DFT results

| Crystal | System | Theory | Remark | Result |
|---|---|---|---|---|
| amorphous Al2O3 with 7.2×10¹⁴ OH/cm² | reaction O-H* + HfCp(OMe)3 → O-Hf(OMe)3* + CpH (HfCp(OMe)3 = (cyclopentadienyl)trimethoxohafnium), 1.11 nm² cell, gas at 10 Pa | transition-state theory on HSE06-D3(BJ)//r2SCAN+rVV10 | r2SCAN+rVV10 missed its lab check on sticking probabilities; a higher saddle may lie on the way; a lower path may exist; crowded by its periodic images; one patch of a glass that a learned potential made; other bonds change too; the slab has a lower form; with estimated vibrations | log10 of net reaction events per site per second at 150 °C, disregarding competing reactions 1.0; log10 of net reaction events per site per second at 250 °C, disregarding competing reactions 2.4; log10 of net reaction events per site per second at 350 °C, disregarding competing reactions 1.2; log10 of net reaction events per site per second at 450 °C, disregarding competing reactions 0.2 |
| bare W(110) | reaction HfCp(NMe2)3 → C11H22HfN3* + H* (by C-H scission; HfCp(NMe2)3 = (cyclopentadienyl)tris(dimethylamido)hafnium) at a full inhibitor layer of bis(dimethylamino)dimethylsilane (bound by SiMe2(NMe2)2 → SiC4H12N* + C2H6N*; 1.3 per nm²), less one molecule per cell,, 1.48 nm² cell, gas at 10 Pa | transition-state theory on optB88-vdW//r2SCAN+rVV10 | not checked against measurements; an unconfirmed saddle; assumes that the H is carried off; with estimated vibrations | log10 of net reaction events per site per second at 150 °C, disregarding competing reactions 4.1; log10 of net reaction events per site per second at 250 °C, disregarding competing reactions 4.1; log10 of net reaction events per site per second at 350 °C, disregarding competing reactions 3.8 |
| bare Ru(0001) | reaction Ru(EtCp)2 → C14H17Ru* + H* (by C-H scission; Ru(EtCp)2 = bis(ethylcyclopentadienyl)ruthenium) at a full inhibitor layer of ethanethiol (bound by EtSH → C2H5S* + ½ H2; 6.3 per nm²), 1.57 nm² cell, gas at 10 Pa | transition-state theory on r2SCAN+rVV10 | not checked against measurements; a higher saddle may lie on the way; an unconfirmed saddle; assumes that the H is carried off; with estimated vibrations | log10 of net reaction events per site per second at 150 °C, disregarding competing reactions -24.8; log10 of net reaction events per site per second at 250 °C, disregarding competing reactions -20.4; log10 of net reaction events per site per second at 350 °C, disregarding competing reactions -17.3 |
| amorphous SiO2 with 4.1×10¹⁴ OH/cm² | reaction O-[C3H9Si]* + Ru(EtCp)2 → O-Ru(EtCp)* + [C3H9Si]EtCp (Ru(EtCp)2 = bis(ethylcyclopentadienyl)ruthenium) at a full inhibitor layer of (dimethylamino)trimethylsilane (bound by SiMe3(NMe2) + H* → SiC3H9* + C2H7N; 2.8 per nm²), 1.45 nm² cell, gas at 10 Pa | transition-state theory on HSE06-D3(BJ)//r2SCAN+rVV10 | not checked against measurements; from a constrained structure, not a true saddle; one patch of a glass that a learned potential made; the final products' energy is unknown; the slab has a lower form; with estimated vibrations | log10 of net reaction events per site per second at 150 °C, disregarding competing reactions -57.4; log10 of net reaction events per site per second at 250 °C, disregarding competing reactions -47.1; log10 of net reaction events per site per second at 350 °C, disregarding competing reactions -40.0 |
| β-Si3N4(0001) with 6.0 OH and 6.0 NH per nm², carrying the product of O-H* + MoCl5 → O-MoCl4* + HCl | reaction MoCl4* + H2 → MoHCl3* + HCl, 1.50 nm² cell, gas at 10 Pa | transition-state theory on optB88-vdW//r2SCAN+rVV10 | not checked against measurements; the precursor's own reaction is doubtful; the slab has a lower form | log10 of net reaction events per site per second at 150 °C, disregarding competing reactions -10.8; log10 of net reaction events per site per second at 250 °C, disregarding competing reactions -8.4; log10 of net reaction events per site per second at 350 °C, disregarding competing reactions -6.7; log10 of net reaction events per site per second at 450 °C, disregarding competing reactions -5.5 |
| amorphous HfO2 with 6.7×10¹⁴ OH/cm² | reaction O-[C3H9Si]* + HfCp(NMe2)3 → O-Hf(C5H5)(NMe2)2* + [C3H9Si]NMe2 (HfCp(NMe2)3 = (cyclopentadienyl)tris(dimethylamido)hafnium) at a full inhibitor layer of (dimethylamino)trimethylsilane (bound by SiMe3(NMe2) + H* → SiC3H9* + C2H7N; 2.5 per nm²), less one molecule per cell,, 1.19 nm² cell, gas at 10 Pa | transition-state theory on optB88-vdW//r2SCAN+rVV10 | not checked against measurements; from a constrained structure, not a true saddle; one patch of a glass that a learned potential made; other bonds change too; the true top may be higher; with estimated vibrations | log10 of net reaction events per site per second at 150 °C, disregarding competing reactions -14.7; log10 of net reaction events per site per second at 250 °C, disregarding competing reactions -12.4; log10 of net reaction events per site per second at 350 °C, disregarding competing reactions -11.2 |
| amorphous Ta2O5 with 4.7×10¹⁴ OH/cm² | reaction MoOF4 → MoOF3* + F*, 1.27 nm² cell, gas at 10 Pa | transition-state theory on optB88-vdW//r2SCAN+rVV10 | r2SCAN+rVV10 missed its lab check on sticking probabilities; includes a surface proton's move; one patch of a glass that a learned potential made; the product can fall back, so it assumes a further step that takes 1 s; the slab has a lower form; with estimated vibrations | log10 of net reaction events per site per second at 150 °C, disregarding competing reactions -5.5; log10 of net reaction events per site per second at 250 °C, disregarding competing reactions -4.3; log10 of net reaction events per site per second at 350 °C, disregarding competing reactions -4.5; log10 of net reaction events per site per second at 450 °C, disregarding competing reactions -5.7 |
| clean TiN(100) surface | reaction C2H3O2* → CH3* + CO2 at a full inhibitor layer of acetic acid (bound by AcOH → C2H3O2* + ½ H2; 5.6 per nm²), 1.78 nm² cell | transition-state theory on rev-vdW-DF2//r2SCAN+rVV10 | r2SCAN+rVV10 missed its lab check on layers' densities and losses; a higher saddle may lie on the way; faster ways of decomposing weren't searched; with estimated vibrations | log10 of net reaction events per site per second at 150 °C, disregarding competing reactions -16.2; log10 of net reaction events per site per second at 250 °C, disregarding competing reactions -10.6; log10 of net reaction events per site per second at 350 °C, disregarding competing reactions -6.7; log10 of net reaction events per site per second at 450 °C, disregarding competing reactions -4.0 |
| amorphous TiO2 with 4.1 OH per nm² | reaction O-H* + Ti(NMe2)4 → O-Ti(NMe2)3* + HNMe2 (Ti(NMe2)4 = tetrakis(dimethylamido)titanium) at a full inhibitor layer of butanethiol (bound by BuSH + OH* → C4H9S* + H2O; 2.7 per nm²), 1.46 nm² cell, gas at 10 Pa | transition-state theory on rev-vdW-DF2//r2SCAN+rVV10 | not checked against measurements; a lower path may exist; a surface atom is drawn up, over an unknown barrier; from a constrained structure, not a true saddle; one patch of a glass that a learned potential made; the separated products may be too high; the top may be a constrained point on the way into the layer; with estimated vibrations | log10 of net reaction events per site per second at 150 °C, disregarding competing reactions -4.2; log10 of net reaction events per site per second at 250 °C, disregarding competing reactions -4.8; log10 of net reaction events per site per second at 350 °C, disregarding competing reactions -5.2 |
| bare Cu(111) | reaction Ru(tmm)(CO)3 → Ru(tmm)(CO)2* + CO* (Ru(tmm)(CO)3 = tricarbonyl(trimethylenemethane)ruthenium) at a full inhibitor layer of diethyl sulfide (bound by Et2S → C4H9S* + ½ H2; 2.7 per nm²), 1.48 nm² cell, gas at 10 Pa | transition-state theory on optB88-vdW//r2SCAN+rVV10 | not checked against measurements; the inhibitors move aside, over an unknown barrier; the product can fall back, so it assumes a further step that takes 1 s; the top may be a constrained point on the way into the layer; with estimated vibrations | log10 of net reaction events per site per second at 150 °C, disregarding competing reactions -22.4; log10 of net reaction events per site per second at 250 °C, disregarding competing reactions -20.7; log10 of net reaction events per site per second at 350 °C, disregarding competing reactions -19.4 |
| hydroxylated m-ZrO2(-111) slab carrying 4.5 bridging OH per nm² | reaction Ru(tmm)(CO)3 → Ru(tmm)(CO)2* + CO (Ru(tmm)(CO)3 = tricarbonyl(trimethylenemethane)ruthenium) at a full inhibitor layer of bis(dimethylamino)dimethylsilane (bound by SiMe2(NMe2)2 + H* → SiC4H12N* + C2H7N; 2.3 per nm²), 1.33 nm² cell, gas at 10 Pa | transition-state theory on rev-vdW-DF2//r2SCAN+rVV10 | not checked against measurements; from a constrained structure, not a true saddle; the final products' energy is unknown; the reference layer relaxed to a lower form; with estimated vibrations | log10 of net reaction events per site per second at 150 °C, disregarding competing reactions -68.6; log10 of net reaction events per site per second at 250 °C, disregarding competing reactions -55.6; log10 of net reaction events per site per second at 350 °C, disregarding competing reactions -46.8 |